DFT results

A15 Mo3Ge, nickel at the germanium position (Ni_{Ge}), 1 in 8
functional: PBEsol
density of states N(E) averaged over approximately E_F ± 0.4 eV: 0.508 states/eV per atom

tetragonal Ba1 In3 Zn1 in I4mm, neutral vacant barium site (Va_{Ba}), 25-atom cell, from the pure elements
functional: MS0
remark: doubtful: it includes the strain energy of another functional's geometry
formation enthalpy: 3.3 eV